{"compound": "HfO4Zr", "space_group": "No. 7", "system": "hydrogen-yttrium pair (H_i–Y_Hf), polar orthorhombic phase, Hf and Zr in alternate (001) planes, charge -1, spin 1/2, about C1 symmetry, nucleus: Zr with 7 O at 2.03 to 2.30 Å, 3.55 Å from the atom with the most spin", "method": "r2SCAN on HSE06 geometries", "remark": "hardly checked against measurements for such a metal; this charge is never the stable one; much of the isotropic part may be the PAW potential's error; the isotropic part is numerically unsure by about 3 MHz; the orbital term is left out, and may be large; the isotropic part lacks core polarization; in a test radical the isotropic part was over 25% off the all-electron value", "isotropic ⁹¹Zr HFCC [MHz]": -9.69}
{"compound": "baddeleyite (O2Zr)", "system": "strontium-fluorine pair (Sr_Zr–F_O), charge 0, spin 1/2, on the O site with 3 Zr at a mean 2.09 Å, about C1 symmetry, nucleus: Zr with 7 O at 2.03 to 2.44 Å, 2.05 Å from the atom with the most spin", "method": "DD-PBE0 on HSE06 geometries", "remark": "this charge is never the stable one; the isotropic part is numerically unsure by about 3 MHz; the isotropic part lacks core polarization", "isotropic ⁹¹Zr HFCC [MHz]": 13.9}